Calculated properties

- HfTa2S2Se4 (P3m1), +3% biaxial strain in the (0001) plane: rev-vdW-DF2 computed bandgap energy 0.00 eV
- Ni2CoFe (Pmmm): GGA-PBEsol enthalpy of formation -0.03 eV per atom
- C4H5NO4Se (P-1): LDA computed bandgap energy 2.48 eV
- NiAs-type TiTe: MS2 density of electronic states g(E) within roughly 0.2 eV on either side of the Fermi level 0.679 states/eV per atom, avg. Fermi velocity vF 2.187 10⁵ m/s
- PtFe2 (C2/m), at 6 GPa: PBEsol+DMFT largest paramagnetic-state d-shell local moment at long times 2.395 μB, largest instantaneous d-electron local moment 2.690 μB
- Pb4Ni3Pt2 (P3m1), -2.25% biaxial strain in the (0001) plane: SevenNet-0 (machine-learned potential) total energy per atom referenced to zero strain 9.160 meV per atom, average in-plane stress (σxx + σyy)/2 (tensile > 0) -3.300 GPa
- Ni2Co3Y (P6/mmm), spins up-up-down: GGA-PBEsol density of electronic states g(E) within roughly 0.2 eV on either side of the Fermi level 1.740 states/eV per atom, maximum local spin moment 0.313 μB
- Co6PtNi (P4/nmm): SevenNet-0 (machine-learned potential) cell volume per atom 11.5 Å3/atom
- Al2B3N5 (I-4m2): B3LYP computed direct gap Eg,dir 5.345 eV
- SrPbPBr (R3m): r²SCAN cell volume per atom 31.7 Å3/atom
- LiH (P6_3/mmc): WC computed bandgap energy 1.62 eV
- LiO2Br (P4_2/ncm): MACE-MPA-0+D3(BJ) (machine-learned potential) cell volume per atom 13.8 Å3/atom
- Ni2Au2Co (I4mm), on the lattice of CoPd2Ni2: HSE06 density of electronic states g(E) within roughly 0.2 eV on either side of the Fermi level 0.327 states/eV per atom, spin polarization P close to the Fermi level -47.02 %, maximum local spin moment 2.152 μB
- InLa3Ba3O9 (R3): WC (remark: doubtful) direction-averaged hole mass mh (harmonic mean) 2.237 mₑ
- CoPd5 (Cmmm), at 7.5 GPa: PBEsol+DMFT largest paramagnetic-state d-shell local moment at long times 1.914 μB, largest instantaneous d-electron local moment 2.010 μB
- NbW2CrN2 (P4mm): OFR2 enthalpy of formation -0.57 eV per atom
- Ti5Nb4Al (P4/mmm): HSE12 (remark: doubtful: it relaxed to a cell whose proportions differ from the given one's by over 8%) computed bandgap energy 0.00 eV
- tetragonal scheelite VBiO4, +0.8% biaxial strain in the (001) plane: DSH computed direct gap Eg,dir 4.144 eV
- Sb2InSn (P4/mmm), -2% biaxial strain in the (001) plane: HISS computed bandgap energy 0.00 eV
- Mg4Ca4Si3Ge (I4mm), +1% biaxial strain in the (001) plane: HSE06 cell length a 6.265 Å, c 14.53 Å, crystallographic density Dx 2.413 g cm⁻³, mean nearest-neighbour distance 2.876 Å, distance from magnesium to the closest atom in its first coordination shell 2.768 Å, longest Mg–neighbour distance in the first coordination sphere 3.351 Å
- La2CoPtC (P4/mmm): r²SCAN+rVV10 computed bandgap energy 0.00 eV
- HgMgS2 (R3m): AM05 enthalpy of formation -0.78 eV per atom
- Cu2SrO4 (I4_1/a): HSE03 computed bandgap energy 1.98 eV
- Al3Ga2InAs6 (P3m1), +1.6% uniaxial strain along [11-20]: GGA-PBEsol cell volume per atom 24.0 Å3/atom